Task: estimate the B2GP-PLYP-D3(BJ)//ωB97X-D3(BJ) result for the gas-phase dissociative electron attachment e⁻ + RuMeF → RuF⁻ + CH3 (remark: not checked against measurements).
Answer: thermochemical threshold at 0 K 1.15 eV

Q: What does PBE0-D3(BJ)//ωB97X-D3(BJ) give for the gas-phase dissociative electron attachment e⁻ + TeCl(OiPr) → TeCl + OiPr⁻ (remark: not checked against measurements)?
A: The thermochemical threshold at 0 K is 0.56 eV.

Q: What does B2GP-PLYP-D3(BJ)//ωB97X-D3(BJ) give for the SO(OH)⁻ + OH channel of dissociative attachment to SO(OH)2 in the gas phase (parent molecule: sulfurous acid) (remark: not checked against measurements)?
A: The thermochemical threshold at 0 K is 2.05 eV.

Task: estimate the B2GP-PLYP-D3(BJ)//ωB97X-D3(BJ) result for the gas-phase dissociative electron attachment e⁻ + B(OEt) → B + OEt⁻ (remark: not checked against measurements).
Answer: thermochemical threshold at 0 K 4.60 eV